Simulation summary

| Formula | Space group | System | Method | Result |
|---|---|---|---|---|
| GeTi3O8 | R3m | +2.4% biaxial strain in the (0001) plane | LDA | energy relative to the unstrained structure 9.769 meV/atom; mean in-plane stress σ_∥ (positive = tensile) 2.931 GPa |
| Pb₆S₃SeTe₂ | C2/m, #12 | -0.8% [100] uniaxial strain | GGA-PBE | energy relative to the unstrained structure 0.279 meV/atom; σ_uniaxial (tensile > 0) -0.366 GPa |
| SnSi₃Ge₄ | Pmm2, #25 | biaxially strained by -4.5% in the (001) plane | GGA-PBEsol | energy relative to the unstrained structure 39.61 meV/atom; mean in-plane stress σ_∥ (positive = tensile) -6.373 GPa |
| Ni₅Pt₂Fe₃ | C2/m, #12 | biaxially strained by +3% in the (001) plane | PET-OMat-S (machine-learned potential) | energy relative to the unstrained structure 11.22 meV/atom; mean in-plane stress σ_∥ (positive = tensile) 3.686 GPa |
| CdCaF₄ | R-3m, #166 | biaxially strained by +0.75% in the (10-10) plane | GGA-PBE | energy relative to the unstrained structure 0.335 meV/atom; mean in-plane stress σ_∥ (positive = tensile) 0.857 GPa |
| MoNbTiSi₆ | P2, #3 | biaxially strained by +0.75% in the (001) plane | MACE-MPA-0 (machine-learned potential) | energy relative to the unstrained structure 2.469 meV/atom; mean in-plane stress σ_∥ (positive = tensile) 3.694 GPa |
| NiCoFe | Amm2, #38 | biaxially strained by -3% in the (001) plane | EAM (force field) | energy relative to the unstrained structure 15.60 meV/atom; mean in-plane stress σ_∥ (positive = tensile) -7.749 GPa |
| CuIn4 | I4/mmm | +3% uniaxial strain along [100] | PET-OMAD-S (machine-learned potential) | energy relative to the unstrained structure 1.695 meV/atom; σ_uniaxial (tensile > 0) 0.756 GPa |
| cubic BaSnO3 | Pm-3m | -1.5% uniaxial strain along [110] | PBE+rVV10L | energy relative to the unstrained structure 2.533 meV/atom; σ_uniaxial (tensile > 0) -3.577 GPa |
| ZrTi2GeO8 | P2 | -1.5% uniaxial strain along [010] | LDA | energy relative to the unstrained structure 1.307 meV/atom; σ_uniaxial (tensile > 0) -2.409 GPa |
| YFe3 | R-3m | +1.6% biaxial strain in the (0001) plane, other dimensions held | MACE-MPA-0 (machine-learned potential) | energy relative to the unstrained structure 5.780 meV/atom; mean in-plane stress σ_∥ (positive = tensile) 3.663 GPa |
| SnPb₄Se₅ | I4/mmm, #139 | (001) biaxial strain, ε_∥ = +2.4%, ε_⊥ = 0 | GGA-PBEsol | energy relative to the unstrained structure 13.65 meV/atom; mean in-plane stress σ_∥ (positive = tensile) 3.077 GPa |